DFT results

baddeleyite-type hafnium oxide, Ag interstitial defect, net magnetization 0 μB (q = +3), 1 μB (q = +2)
functional: HISS
remark: the host also self-traps holes; such barriers missed their lab check, and real ones can be far lower
classical capture barrier from the configuration-coordinate curves (hole capture at charge +2): 0.02 eV
Marcus capture barrier (hole capture at charge +2): 0.01 eV